Simulation summary

| Compound | Case | Functional | Remark | Result |
|---|---|---|---|---|
| Si(100) 2×1 with each dimer OH-capped on one atom and H-capped on the other, the OH-capped atoms all on the same side of the row, and 3.4 F per nm² substituted for OH | removal of one surface atom as SiF2(g), 1.18 nm² slab cell | r²SCAN+rVV10 | not checked against measurements; an upper bound | E_rem, lowest value among the sites found, any ligands sourced from the surface 5.36 eV |
| bare Cu(111) | ordered monolayer of the carboxylic acid C13H26O2 (R-COOH → RCOO* + ½ H2, R = dodecyl), 4.55 molecules per nm², 1 per cell | optB88-vdW on rev-vdW-DF2 geometries | not checked against measurements | reaction energy per molecule relative to the uncoated surface and gas-phase molecules (negative = favorable) -2.08 eV |
| rutile TiO2 with 1 Ti replaced by Si in a supercell of 8 formula units | single-domain C2/m phase at 0 K, (001) thin film with -2% in-plane biaxial strain, axes as in undistorted rutile, a ≤ b, strain held fixed | DFT-LDA | the same calculation in r2SCAN+rVV10 missed its lab check; undoped rutile TiO2 comes out much too soft | average static dielectric constant 87.3; static dielectric constant perpendicular to the film 103; static dielectric constant along a 79.4; static dielectric constant along b 79.4; static dielectric constant along c 103 |
| Pca21-phase ZrO2 with aluminum on 6.25% of its cation sites, 1.56% of its O sites vacant to compensate and a further 3.12% vacant without compensation | zero external stress, single Zr30Al2O61 SQS cell, concerted ferroelectric switching via tetragonal geometry | HSE06 on r²SCAN+rVV10 geometries | not checked against measurements | transition-state energy for polarization switching, relative to the initial polar state 69.7 meV per formula unit |
| low-density a-InGaZnO4 (ρ = 5.53 g/cm³) | In atom (bonded to 5 O; 3.67 Å from the defect) at interstitial H (charge -1; as H on metal; nearest metals In at 1.9 Å, In at 2.0 Å, In at 3.6 Å, In at 3.7 Å and In at 3.7 Å) | HSE06 on r²SCAN geometries | such values missed their lab check, which had only other elements; a learned potential made the glass; usually not the lowest form at this charge | ¹¹⁵In NQCC (C_Q) -147 MHz |
| S-substitutional N in freestanding ML 1T-PtS2 | - | HSE | - | favoured charge state q for EF in the middle of the gap 0.00 e; most positive thermodynamically stable charge 0.00 e; stable charge state, min. -1 e |
| P42/nmc-phase HfO2 whose cation sites are 6.25% Sc and whose O sites are 1.56% vacant, the vacancies compensating the dopant | epitaxial constraint: polar phase (111), biaxial strain -1%, orientation of lowest energy for this phase, 1 SQS, Hf30Sc2O63 | r²SCAN | the same calculation in r2SCAN+rVV10 missed its lab check; the tetragonal cell is distorted, and is tetragonal only on average | mean static relative permittivity at constant strain 33.4; static permittivity normal to the film at fixed strain, with its fourfold axis at about 55° to the film's normal 31.4; lowest principal static κ at fixed strain 19.4; intermediate principal static dielectric constant at constant strain 34.9; largest principal static relative permittivity ε^S 45.8 |
| Mo(110) (clean surface) | surface Mo atom (bonded to 10 Mo, and to C of the adsorbate; level with the adsorbate-free surface's top heavy atom) beside the adsorbed product of the step Ru(dmbd)(CO)3 → Ru(dmbd)(CO)2* + CO* (dmbd = 2,3-dimethylbutadiene), θ = 0.89 nm⁻² | r²SCAN ΔSCF on r²SCAN+rVV10 geometries | its lab check passed, but had no case like this; the product may have lower forms | Fermi-referenced Mo 3d5/2 XPS binding energy calibrated to a single measured peak 227.75 eV; Mo 3d5/2 chemical shift referenced to the substrate's own Mo 3d5/2 line -0.15 eV; initial-state contribution to the substrate-referenced molybdenum 3d5/2 binding-energy shift -0.14 eV; core-hole screening contribution to the Mo 3d5/2 BE shift relative to the substrate signal -0.01 eV |
| 6-atom tantalum nucleus on the clean TiN(100) surface | unreacted with the surface | GGA-PBEsol | the same calculation in r2SCAN+rVV10 missed its lab check; a larger cell may hold a lower, longer shape | energy of the heaped or upright form less the flat-lying form 1.44 eV |
| the gas-phase dissociative ionization e⁻ + SiMeBr2 → SiBr2 + CH3⁺ + 2 e⁻ | - | r²SCAN-D4//ωB97X-D3(BJ) | not checked against measurements | thermochemical onset at 0 K 12.27 eV |
| interstitial O in amorphous In-Ga-Zn oxide (In:Ga:Zn = 1:4:1) | at a site where it rests at charge 0 as a peroxide ion, with O bonded to Zn at 1.96 Å, Ga at 2.08 Å, and O bonded to Ga at 1.88 Å, Zn at 2.08 Å | HSE | a learned potential made the glass; not checked against measurements, and a related check on crystals missed; one site in one model | (2-/0) CTL above the VBM 2.20 eV |
| hydroxylated monoclinic HfO2(-111), with 2.3 terminal OH and 2.3 bridging OH per nm² | C atom (bonded to 3 H and Al; C-Al 1.95 Å) of intact adsorbed AlMe2Cl, coverage 0.76 per nm² | HSE06 ΔSCF on r²SCAN+rVV10 geometries | not checked against measurements | C 1s XPS chemical shift vs. gas-phase Al(CH3)2Cl (its C bonded to 3 H and Al) -1.79 eV |